Calculated properties

HSE gives Mg2TiO2(BO3) in Pbam a largest absolute integrated magnetization in any Ti atomic sphere of 0.69 μB.